Simulation summary

[r2SCAN+rVV10] cubic BaCeO3 [Pm-3m, No. 221]: magnetic moment = 0.00 μB per atom
[the study of a defect (r2SCAN, against HSE06's band edges)] orthorhombic Zn2TaN3 [Cmc21, No. 36], N interstitial: defect formation energy E_f (EF at midgap, most favorable chemical potentials) = 3.22 eV, interstitial formation energy at mid-gap (elemental reference) = 2.67 eV
[r2SCAN] monoclinic TiMoS3 [P21/m, No. 11]: volumetric mass density = 4.69 g/cm³, energy above the convex hull of competing phases = 30 meV/atom, cohesive energy = 5.05 eV per atom, total DOS at the Fermi energy = 0.36 per eV per atom
[r2SCAN] cubic TaGe [P213, No. 198], H interstitial defect: H–host binding energy for a single guest atom = 0.06 eV, V(host + one H atom) − V(host) = 1.8 Å³, change in total magnetization of the cell upon insertion of one H atom = 0.00 Bohr magnetons